Simulation summary

1. isolated slab with 6 metal-atom layers built from bulk ferroelectric Pca21 ZrO₂ in the (111) orientation, polar axis c, with 1 × (OH⁻ added on the positive face and H⁺ added on the negative face), doped with 2 N for O and 1 O vacancy per 46 Å² cell, dopants in the middle layers: r2SCAN on r2SCAN+rVV10 geometries (remark: not checked against measurements; the doped film is only metastable; sensitive to the arrangement of H; its sign can depend on which middle layer the dopants took) Δ[E_vac(+P face) − E_vac(−P face)] on doping 0.16 eV
2. uncoated rutile-phase TiO₂(110), ordered monolayer of the thiol C10H5F17S (R-SH → RS* + H*, R = 1H,1H,2H,2H-perfluorodecyl, H* on a surface anion), grafting density 2.09 molecules/nm², 2 per simulation cell: rev-vdW-DF2 (remark: this kind of calculation missed its lab check; sensitive to the slab's thickness; such changes were mostly too negative) change in work function after coating, taken as the vacuum-level step with band bending neglected -0.09 eV
3. cubic diamond (C), Be_C-Be_C associate, charge 0, spin 1, about C3v symmetry, nucleus: C with 4 C at 1.52 to 1.55 Å, 1.52 Å from the atom with the most spin, mean of 6 alike: r2SCAN on HSE06 geometries integrated spin magnetization in the atom's Voronoi volume 0.017 electrons
4. GaN, Cd_Ga, charge state -1: r2SCAN + T-matrix (remark: not checked against measurements; the defect's scattering is probably a little low; a charged defect's resonance can depend on the cell's size) lowest phonon resonance frequency (sharp or broad resonance) in the scattering phase shifts 3.2 THz